According to optB88-vdW, tetragonal Hg4SSeTe2 (space group I-42m) (+1.2% uniaxial strain along [110]) has a strain energy of 0.492 meV atom⁻¹ and a uniaxial stress (tension positive) of 0.391 GPa.